DFT results

We ran learned potential, on a structure that it relaxed and DFT didn't on the (001) face of triclinic Pt₄RhFe₄B (space group No. 1) and found that its oxygen adsorption energy predicted by a machine-learning interatomic potential on a structure optimised by the potential rather than by DFT is 0.85 eV.